At the r²SCAN+rVV10 level, Ti5Te6 (space group R-3) shows an energy of formation of -0.84 eV per atom.
According to r²SCAN, Au₄Cu₂La (space group Pc, #7) has an energy of formation of -0.46 eV per atom.
At the r²SCAN+rVV10 level, ZrFe₂S₇ (space group Pm, #6) shows an energy of formation of -0.74 eV per atom.
When BaN2 (C2/c) is measured, the formation enthalpy is -41 kcal/mol (298 K). At the r²SCAN level, barium pernitride (space group I4/mmm, #139) shows an energy of formation of -0.68 eV per atom.
According to r²SCAN, Mn₃Ni₂O₈ (space group C2/m, #12) has an energy of formation of -1.77 eV per atom.
According to r²SCAN+U, HfNi₃O₅ (space group P2₁/c, #14) has an energy of formation of -2.06 eV per atom.
According to r²SCAN+U, K2V3O8 (space group P4bm) has an energy of formation of -2.46 eV per atom.
At the r²SCAN+rVV10 level, LaGeO₆P (space group P2₁, #4) shows an energy of formation of -2.69 eV per atom.
According to r²SCAN, TaAs3 (space group C2/m) has an energy of formation of -0.22 eV per atom.
According to r²SCAN, La₂Ca₂O₅ (space group C2/m, #12) has an energy of formation of -3.29 eV per atom.
According to r²SCAN, Ga₂RhV (space group Fm3̄m, #225) has an energy of formation of -0.50 eV per atom.
At the r²SCAN level, Cu₃Mo (space group P1̄, #2) shows an energy of formation of 0.05 eV per atom.
According to r²SCAN, Al₃CoFe (space group P4/mmm, #123) has an energy of formation of -0.33 eV per atom.
According to HSE06, Cs3As7 (space group F-43m) has an energy of formation of -0.29 eV per atom.
At the r²SCAN level, 2H-barium manganite (space group P6₃/mmc, #194) shows an energy of formation of -2.62 eV per atom.
At the r²SCAN level, SnCr₃C (space group Pm3̄m, #221) shows an energy of formation of 0.06 eV per atom.
At the r²SCAN level, ZrTcO4 (space group P2/c) shows an energy of formation of -2.63 eV per atom.
At the r²SCAN level, Lu₂Sr₂O₅ (space group Pbam, #55) shows an energy of formation of -3.40 eV per atom.
According to r²SCAN, KFe2P4 (space group I4/mmm) has an energy of formation of -0.33 eV per atom.
At the r²SCAN+rVV10 level, Sb₂Se₂S (space group P3̄m1, #164) shows an energy of formation of -0.27 eV per atom.
According to r²SCAN, VYSi (space group Pnma, #62) has an energy of formation of -0.62 eV per atom.
At the r²SCAN level, LaCa₃As₃ (space group P2₁3, #198) shows an energy of formation of -1.51 eV per atom.
At the PBEsol level, Zr3O (space group Cmc21) shows an energy of formation of -1.43 eV per atom.
According to r²SCAN+rVV10, WSnO₃ (space group P6̄, #174) has an energy of formation of -1.84 eV per atom.
At the r²SCAN level, Be₁₇Tc₂ (space group R3̄m, #166) shows an energy of formation of -0.16 eV per atom.
At the r²SCAN level, Y2HfSi (space group I4/mcm) shows an energy of formation of -0.39 eV per atom.
At the r²SCAN level, SnAlMn₄Ge (space group C2/m, #12) shows an energy of formation of -0.14 eV per atom.
At the r²SCAN+rVV10 level, 2H-niobium ditelluride shows an energy of formation of -0.54 eV per atom.
According to r²SCAN, FeMnHoSiC (space group C2/m, #12) has an energy of formation of -0.50 eV per atom.
According to r²SCAN, Ge₂NbO₆ (space group P2₁/c, #14) has an energy of formation of -2.14 eV per atom.
According to r²SCAN, Co₄Cr₂P₃ (space group Pnma, #62) has an energy of formation of -0.53 eV per atom.
At the r²SCAN level, ScMg₄PS₄ (space group Cm, #8) shows an energy of formation of -1.60 eV per atom.